Computed values

| crystal | case | theory | remark | molar reaction entropy Δ_rS at T = 298 K and p = 1 bar [J/(mol K)] | ΔZPE of reaction [kJ mol⁻¹] |
|---|---|---|---|---|---|
| gas-phase ligand exchange Ni(acac)2 + AlCl3 → Ni(acac)Cl + Al(acac)Cl2 | acac: acetylacetonate | ωB97X-D3(BJ) | a ground state's spin is unsure | 6.1 | 2.3 |
| gas-phase protolysis Mo(CH2CHCH2)Cp(CO)2 + CH3OH → Mo(CH2CHCH2)(CH3O)(CO)2 + CpH | - | ωB97X-D3(BJ) | - | 38.2 | -6.0 |
| the gas-phase insertion Al(CH3)3 + SiF2 → Al(SiF2CH3)(CH3)2 | - | ωB97X-D3(BJ) | - | -142.7 | 9.8 |
| gas-phase proton-transfer reaction NiCl2 + HCOOH → Ni(HCOO)Cl + HCl | - | ωB97X-D3(BJ) | - | 0.8 | -12.3 |